gas-phase dissociative electron attachment e⁻ + AlMe → Al⁻ + CH3 / r2SCAN-D4//ωB97X-D3(BJ) (remark: not checked against measurements) / 0 K thermochemical limit for the reaction 2.22 eV
gas-phase dissociative electron attachment e⁻ + Si(OH)(OMe)2 → Si(OH)(OMe) + OCH3⁻ / PBE0-D3(BJ)//ωB97X-D3(BJ) (remark: not checked against measurements) / 0 K thermochemical limit for the reaction 1.41 eV
gas-phase dissociative electron attachment e⁻ + SeH(OtBu) → Se(OtBu) + H⁻ / CCSD(T)//ωB97X-D3(BJ) (remark: not checked against measurements) / 0 K thermochemical limit for the reaction 2.22 eV
gas-phase dissociative ionization e⁻ + Si(nBu)F2 → Si(nBu)F + F⁺ + 2 e⁻ / CCSD(T)//ωB97X-D3(BJ) (remark: not checked against measurements) / 0 K thermochemical limit for the reaction 22.51 eV